DFT results

We ran r2SCAN+rVV10 on rescaled r2SCAN geometries on F trapped at a vacancy of Ni in Ni3Si (Pm-3m) (F next to 1 Si and 2 Ni, including the vacancy's formation, F taken from F2 gas, removed Ni referred to the pure element) (remark: not checked against measurements) and found that its E_sol (no ZPE) is 1.05 eV and its energy of dissolution (r2SCAN ZPVE included) is 1.07 eV.
When the V_Cu–Cl complex in CuAl₂ (I4/mcm) (Cl with 4 Al and 2 Cu neighbors, one Al having left its site to become an antisite on the Cu sublattice, including vacancy formation, Cl from HCl with H₂ as by-product, Cu chemical potential from pure Cu) is calculated with RPBE on rescaled r2SCAN geometries (remark: not checked against measurements), the E_sol (no ZPE) is 2.60 eV and the energy of dissolution (r2SCAN ZPVE included) is 2.59 eV.
We ran r²SCAN on interstitial Ni in TaC (Fm-3m) (remark: not checked against measurements) and found that its solution energy of Ni relative to bulk Ni is 4.57 eV.
We ran r2SCAN on r2SCAN+rVV10 geometries on one NO molecule in Si₃₂P₄O₇₄ model of phosphosilicate glass with one phosphorus atom per eight silicon atoms (min.-energy site, 1 cell, d(center–nearest atom) = 2.89 Å in pristine glass, min. contact d(N···O) = 2.70 Å) (remark: not checked against measurements; the glass is a bond-switching model; the search can miss sites where the gas takes an electron or reacts) and found that its ΔE_sol (free gas → dissolved state, negative if exothermic) is -0.09 eV.
We ran r²SCAN on an Cu atom dissolved interstitially in amorphous Y₂O₃ (+1 charge state, Fermi level at the middle of the gap, averaged over supercells using the most stable site in each) (remark: not checked against measurements; a learned potential made the glass; the glass settled further in some cells) and found that its solution energy relative to bulk Cu is 0.28 eV and its solution energy relative to a free Cu atom is -3.62 eV.
When Co on Nb's site in NbN (P-6m2) is calculated with optB86b-vdW on r2SCAN geometries (remark: not checked against measurements), the solution energy of Co relative to bulk Co and bulk Nb is 3.50 eV.
We ran r2SCAN+rVV10 on rescaled r2SCAN geometries on B trapped at a vacancy of Si in TiSi2 (Fddd) (B next to 3 Si and 3 Ti, including the vacancy's formation, B taken from α-rhombohedral B, removed Si referred to the pure element) (remark: not checked against measurements) and found that its E_sol (no ZPE) is 1.87 eV.
When one H2 molecule in non-crystalline ZrO₂ (min.-energy site, 1 cell, d(center–nearest atom) = 2.37 Å in pristine glass, min. contact d(H···O) = 2.31 Å) is calculated with r2SCAN+rVV10 (remark: not checked against measurements; a learned potential made the glass; for the intact gas, which may also react with the glass), the ΔE_sol (free gas → dissolved state, negative if exothermic) is 0.05 eV and the zero-point correction to the dissolution energy is 0.16 eV.
When an added cobalt atom in borosilicate glass with B:Si = 4:15 (-1 charge state, Fermi level at the middle of the gap, averaged over supercells using the most stable site in each) is calculated with PBEsol on r2SCAN geometries (remark: not checked against measurements; the glass is a bond-switching model), the solution energy relative to bulk Co is 5.61 eV and the solution energy relative to a free Co atom is -0.21 eV.
We ran RPBE on r2SCAN geometries on an Ti atom dissolved interstitially in amorphous Ta₄N₅ (relaxed from the largest voids, site-averaged) (remark: not checked against measurements; a learned potential made the glass) and found that its solution energy relative to bulk Ti is -1.36 eV.
When Mn on Sc's site in Al3Sc (Pm-3m) (rich limits set by the pure elements or spontaneous vacancies, ignoring other compounds) is calculated with optB86b-vdW on r2SCAN geometries (remark: not checked against measurements), the heat of solution of bulk manganese at the Al-rich limit is 0.17 eV and the heat of solution of bulk manganese at the Sc-rich limit is 2.09 eV.
When an Mo atom dissolved interstitially in amorphous Si₄O₅N₂ (+1 charge state, Fermi level at the middle of the gap, averaged over supercells using the most stable site in each) is calculated with HSE06 on r2SCAN geometries (remark: not checked against measurements; a learned potential made the glass), the solution energy relative to a free Mo atom is -1.93 eV.
We ran RPBE on rescaled r2SCAN geometries on interstitial H in ScAl (Pm-3m) (most stable site, H next to 2 Al and 4 Sc, H taken from H2 gas) (remark: not checked against measurements) and found that its E_sol (no ZPE) is 0.39 eV and its energy of dissolution (r2SCAN ZPVE included) is 0.40 eV.
When an extra Ir atom in amorphous W2C (relaxed from the largest voids, mean over sites) is calculated with r²SCAN (remark: not checked against measurements; a learned potential made the glass; the glass settled further at some sites), the solution energy relative to bulk Ir is 0.50 eV.
When an Ru atom dissolved interstitially in amorphous MgSiO₃ (charge state q = 0, lowest-energy site per supercell, averaged over supercells) is calculated with HSE06 on r2SCAN geometries (remark: not checked against measurements; a learned potential made the glass; the glass settled further in some cells), the solution energy relative to a free Ru atom is -1.41 eV.
When a Ge dopant on a Si site (Ge_Si) in CoSi₂ (Fm3̄m) is calculated with PBEsol on r2SCAN geometries (remark: not checked against measurements), the solution energy of Ge relative to bulk Ge and bulk Si is 0.74 eV.